UNi4Al (F-43m): theory against experiment

Lattice constant a
- calculated, r2SCAN: 6.816 Å
- calculated, PBEsol: 6.788 Å
- lab: 6.81 Å (UNi5 type (AuBe5 type), cubic, X-ray diffraction)